First-principles data

Calculations on the gas-phase reaction P(OtBu)3 + H2O → P(OH)(OtBu)2 + tBuOH with ωB97M-V//PBE0-D3(BJ) (remark: not checked against measurements; the barrier from the reactants' complex may be much higher) yield an enthalpy of activation at 298 K (one step, relative to separated reactants) of 170.6 kJ mol⁻¹, a ΔG‡ (298 K, 1 bar), one step, relative to separated reactants of 219 kJ mol⁻¹, a ΔG‡ (500 K, 1 bar), one step, relative to separated reactants of 252 kJ mol⁻¹ and a ΔG‡ (700 K, 1 bar), one step, relative to separated reactants of 284 kJ mol⁻¹.
Calculations on an O atom (bonded to 2 In, 1 Ga and 1 Zn; 3.80 Å from the defect) at interstitial H (charge -1; as a hydroxyl; nearest metals Zn at 2.6 Å, In at 2.7 Å, In at 2.8 Å, In at 3.0 Å and Ga at 3.2 Å) in amorphous In-Ga-Zn oxide (In:Ga:Zn = 2:2:1) with LAK on r2SCAN geometries (remark: such values missed their lab check; a learned potential made the glass; metals trap two of the electrons, and in HSE06 such forms are almost never as stable as charge +1; includes a lasting rearrangement of the glass) yield a nuclear quadrupole coupling constant C_Q of ¹⁷O of 2.23 MHz.
With HSE06 ΔSCF on r2SCAN+rVV10 geometries, we obtain for a C atom (bonded to O and 2 C, and to Si of the surface) of intact adsorbed acetone on Si(100)-p(2×2) (clean, buckled dimers) (surface coverage 0.85 nm⁻²) (remark: not checked against measurements) a core-level C 1s binding-energy shift (relative to C bonded to O and 2 C in gaseous acetone) of -3.32 eV.
Calculations on CH3C(CH2)O(ads) → CH3CCH2(ads) + O(ads) on the Mo(110) surface with rev-vdW-DF2 yield a stretched C-O bond length in the TS geometry (bond breaking) of 1.82 Å, a magnitude of the TS imaginary frequency with the slab atoms held fixed of 539 cm⁻¹, a net Bader charge of the adsorbate at the transition state of -1.42 e and a ZPE correction to the forward barrier of -0.09 eV.
Calculations on (tert-butyl)(dimethylamino)dimethylsilane adsorbed on clean (0001) surface of ruthenium (in-plane cell area 1.01 nm²) with RPBE//r2SCAN+rVV10 (remark: not checked against measurements) yield an E_ads of the molecule (negative = bound) of 0.96 eV.
Calculations on the gas-phase dissociation CF3COF⁻ → CF3 + FCO⁻ (much stretched) (parent molecule: trifluoroacetyl fluoride) with ωB97M-V//ωB97X-D3(BJ) (remark: not checked against measurements) yield a 0 K dissociation energy of 2.03 eV.
With scalar-relativistic r2SCAN, we obtain for an isolated Sc⁰–Bi⁰ atom pair (lowest-lying state found, rV(r)/(Z_1Z_2) in atomic units) (remark: not checked against measurements) a screening function χ at an internuclear separation of 0.7 Å of 0.0217, a screening function χ at an internuclear separation of 0.8 Å of 0.0151, a screening function χ at an internuclear separation of 0.9 Å of 0.0109 and a screening function χ at an internuclear separation of 1 Å of 0.00801.
With rev-vdW-DF2, we obtain for W_Mo+V_S defect complex in free-standing 2H-MoS2 single layer (remark: such values missed their lab check) a transition level ε(0/-) measured from the VBM of 1.62 eV, a transition level ε(0/-) measured down from the CBM of 0.10 eV and a (0/-1) charge transition level relative to the vacuum level of -4.54 eV.
Calculations on the gas-phase ion-pair formation e⁻ + GeMe3(OMe) → GeMe3⁺ + OCH3⁻ + e⁻ with PBE0-D3(BJ)//ωB97X-D3(BJ) (remark: not checked against measurements) yield a 0 K thermochemical limit for the reaction of 8.68 eV.
With LAK on r2SCAN geometries, we obtain for a Zn atom (bonded to 4 O at 1.88 to 2.04 Å) in InGaZnO4 with an amorphous structure (quenched sample no. 1, free of defects) (remark: such values missed their lab check; a learned potential made the glass) a ⁶⁷Zn NMR quadrupolar coupling parameter C_Q of -19.4 MHz.
With HSE06 on r2SCAN+rVV10 geometries, we obtain for a free-standing ZrO2 slab (parent phase: cubic Fm-3m, orientation: (100), cation layers: 2) (uncovered surfaces, symmetry kept fixed) (remark: not checked against measurements) a parent bulk phase energy with the monoclinic (P21/c) bulk set to zero of 169.9 meV per cation.
With DFT-LDA, we obtain for anatase-phase TiO2 with nitrogen substituting for 2 of the oxygen atoms and 1 oxygen vacancy in 16 formula units (stress-free, lowest-energy arrangement identified) (remark: the same calculation in r2SCAN+rVV10 missed its lab check; these methods wrongly put other TiO2 phases below rutile) an energy difference ΔE relative to the rutile structure of -55.5 meV per formula unit.